Compound	Symmetry	Case	Method	Remark	Result
trigonal ordered Cd$_{0.5}$Zn$_{0.5}$Te	No. 156	+1.6% uniaxial strain along [1-100]	HSE06@PBE	-	calculated smallest valence-to-conduction band gap at the same k-point 1.506 eV
tetragonal ordered GaP$_{0.25}$As$_{0.75}$	No. 121	-	DFT (PBE)	-	orientationally averaged effective hole mass (harmonic average) 0.079 m₀
trigonal HgMg$_{3}$S$_{2}$Se$_{2}$	No. 156	-	DFT (PBE)	-	ΔH$_{f}$ -1.03 eV/atom
monoclinic GeSi$_{2}$	No. 8	at 4 GPa	DFT (PBE)	-	average volume per atom 20.6 Å³/atom
tetragonal yttrium nickel borocarbide	No. 139	-	DFT (PBEsol)	doubtful: it includes the strain energy of another functional's geometry	ΔH$_{f}$ -0.56 eV/atom
Ti3Hf2Nb3Si8	Pmm2	-	DFT (PBEsol)	-	density of states N(E) averaged over approximately E$_{F}$ ± 0.4 eV 0.575 states/eV per atom
Sr2FeTaO6	P4/mmm	-0.8% uniaxial strain along [100]	DFT (PBEsol)	-	net magnetization 0.35 Bohr magnetons per atom
ScAlN2	R-3m	-	DFT (PBE)	-	lowest optical-branch frequency at the BZ center (negative for an imaginary mode) 205.1 cm^-1; mean electronic dielectric constant ε$_{∞}$ 7.968